Calculated properties

Calculations on MgNiIr2 in Cm, #8 with DFT (r2SCAN) yield a reflectance at 450 nm of 58 %, a reflectance at 550 nm of 63 %, a reflectance at 633 nm of 65 % and a reflectance at 650 nm of 65 %.
With r2SCAN+rVV10, we obtain for Sn2TaNbTe4 in P-6m2, #187 a reflectance at 450 nm of 42 %, a reflectance at 550 nm of 41 %, a reflectance at 633 nm of 46 % and a reflectance at 650 nm of 47 %.
With DFT (r2SCAN), we obtain for ScHf2Zn6 in P6/mmm, #191 a reflectance at 450 nm of 40 %, a reflectance at 550 nm of 46 %, a reflectance at 633 nm of 51 % and a reflectance at 650 nm of 52 %.
With DFT (r2SCAN), we obtain for FeRh5Pd2 in I4/mmm, #139 a reflectance at 450 nm of 75 %, a reflectance at 550 nm of 76 %, a reflectance at 633 nm of 78 % and a reflectance at 650 nm of 78 %.
Calculations on CrMn2 in P-3m1, #164 with DFT (r2SCAN) yield a reflectance at 450 nm of 38 %, a reflectance at 550 nm of 28 %, a reflectance at 633 nm of 28 % and a reflectance at 650 nm of 32 %.
With DFT (r2SCAN), we obtain for Y2Pd2Sn in C2/c a reflectance at 450 nm of 38 %, a reflectance at 550 nm of 54 %, a reflectance at 633 nm of 59 % and a reflectance at 650 nm of 59 %.
Calculations on Sr2MgZn2 in P4/mbm, #127 with DFT (r2SCAN) yield a reflectance at 450 nm of 56 %, a reflectance at 550 nm of 52 %, a reflectance at 633 nm of 71 % and a reflectance at 650 nm of 72 %.
With r2SCAN+rVV10, we obtain for Y4Bi3Te in I4/mmm, #139 a reflectance at 450 nm of 39 %, a reflectance at 550 nm of 39 %, a reflectance at 633 nm of 37 % and a reflectance at 650 nm of 37 %.
Calculations on Sr3Ni6Si2P4 in Immm, #71 with DFT (r2SCAN) yield a reflectance at 450 nm of 33 %, a reflectance at 550 nm of 46 %, a reflectance at 633 nm of 54 % and a reflectance at 650 nm of 56 %.
Calculations on Sc6Pd5Ga in Cmmm with DFT (r2SCAN) yield a reflectance at 450 nm of 25 %, a reflectance at 550 nm of 37 %, a reflectance at 633 nm of 53 % and a reflectance at 650 nm of 56 %.
With DFT (r2SCAN), we obtain for SrCa2GeO in P4/mmm a reflectance at 450 nm of 36 %, a reflectance at 550 nm of 34 %, a reflectance at 633 nm of 35 % and a reflectance at 650 nm of 35 %.
Calculations on Sc2NiIr in P4/mmm, #123 with DFT (r2SCAN) yield a reflectance at 450 nm of 32 %, a reflectance at 550 nm of 38 %, a reflectance at 633 nm of 49 % and a reflectance at 650 nm of 53 %.
With DFT (r2SCAN), we obtain for LuCuAs2 in P4/nmm a reflectance at 450 nm of 37 %, a reflectance at 550 nm of 46 %, a reflectance at 633 nm of 50 % and a reflectance at 650 nm of 50 %.
Calculations on LaIrPd in Imma, #74 with DFT (r2SCAN) yield a reflectance at 450 nm of 51 %, a reflectance at 550 nm of 55 %, a reflectance at 633 nm of 59 % and a reflectance at 650 nm of 60 %.
With DFT (r2SCAN), we obtain for NbCoRu2 in P4/mmm, #123 a reflectance at 450 nm of 65 %, a reflectance at 550 nm of 64 %, a reflectance at 633 nm of 63 % and a reflectance at 650 nm of 63 %.
Calculations on W3RhB3 in Cmcm, #63 with DFT (r2SCAN) yield a reflectance at 450 nm of 54 %, a reflectance at 550 nm of 60 %, a reflectance at 633 nm of 60 % and a reflectance at 650 nm of 60 %.